In the lab, unstrained MnN (θ, tetragonally distorted rocksalt, I4/mmm) shows an ordered moment of 3.3 μB (for Mn, 298 K, neutron powder diffraction). We ran DFT (LDA) on MnN (manganese mononitride) (I4/mmm, tetragonal) (under biaxial strain of +2% in the (001) plane) and found that its N(E) within ~0.4 eV of EF is 0.698 states/eV per atom, its maximum atom-resolved spin moment is 2.477 μB, its MAE (positive for easy axis) is 0.003 meV atom⁻¹, its MCA energy density (+ easy axis, − easy plane) is 0.067 MJ/m³, its orbital magnetic moment of the most magnetic element is -0.001 μB and its strain energy per atom is 10.03 meV atom⁻¹.